Computed values

cobalt indium tin sulfide (Co3InSnS2) [R-3m], +3% biaxial strain in the (11-20) plane, other dimensions held; DFT (PBE); ⟨dNN⟩ 2.335 Å; shortest bond length from Sn to its first coordination sphere 2.652 Å; longest Sn bond length in the first coordination shell 2.712 Å
lanthanum lutetium fluoride (LaLuF6) [P2/m]; DFT (PBEsol) (remark: doubtful); ⟨dNN⟩ 2.263 Å; unit-cell edge length b 4.013 Å; c 6.964 Å
SnSSe, sheet, +1% biaxial strain in its plane; DFT (PBEsol); ⟨dNN⟩ 2.636 Å; vertical distance between the top and bottom atoms 3.036 Å; shortest bond length from S to its first coordination sphere 2.607 Å; longest S bond length in the first coordination shell 2.607 Å
ordered In0.6Ga0.2Sc0.2N [R3m], on the lattice of In3GaAlN5; DFT (PBE); ⟨dNN⟩ 2.063 Å; mean bond length between the Sc site and its 4 nearest neighbours 2.069 Å
HfSnS3O [Cm], +3.6% uniaxial strain along [010], other dimensions held; r2SCAN meta-GGA; ⟨dNN⟩ 2.245 Å; shortest bond length from Hf to its first coordination sphere 1.922 Å; longest Hf bond length in the first coordination shell 2.218 Å
Sn2GeMgO4, free-standing 2D crystal; DFT (PBEsol); ⟨dNN⟩ 2.025 Å; vertical distance between the top and bottom atoms 2.349 Å; unit-cell parameter a 4.004 Å; unit-cell edge length b 7.063 Å; mean bond length between the Mg site and its 4 nearest neighbours 1.985 Å
Cu2Ga2HfSnO8 [Imm2], on the lattice of Cu2In2HfSnO8; r2SCAN meta-GGA; ⟨dNN⟩ 2.049 Å; mean bond length between the Ga site and its 6 nearest neighbours 2.092 Å
GaS, sheet, -1.2% biaxial strain in its plane; DFT (PBE); ⟨dNN⟩ 2.349 Å; vertical distance between the top and bottom atoms 4.672 Å; shortest bond length from S to its first coordination sphere 2.349 Å; longest S bond length in the first coordination shell 2.349 Å
indium monosulfide (InS), free-standing 2D crystal, +3% uniaxial strain along a shortest lattice vector; DFT (PBEsol); ⟨dNN⟩ 2.516 Å; vertical distance between the top and bottom atoms 5.113 Å; shortest bond length from S to its first coordination sphere 2.516 Å; longest S bond length in the first coordination shell 2.533 Å; transverse in-plane strain ε_trans -0.936 %
manganese zinc sulfide (Mn2ZnS3) [Immm], +4.5% uniaxial strain along [001], other dimensions held; DFT (PBEsol) (remark: not the ground state); ⟨dNN⟩ 2.488 Å; shortest bond length from S to its first coordination sphere 2.488 Å; longest S bond length in the first coordination shell 2.554 Å
hexagonal perovskite cesium magnesium chloride, +1% biaxial strain in the (0001) plane, other dimensions held; DFT (PBE); ⟨dNN⟩ 2.770 Å; shortest bond length from Mg to its first coordination sphere 2.521 Å; longest Mg bond length in the first coordination shell 2.521 Å
BiNbP2I2 [P2/m], on the lattice of InNbP2I2; PBE+D3(BJ); ⟨dNN⟩ 2.618 Å; mean bond length between the Bi site and its 4 nearest neighbours 2.721 Å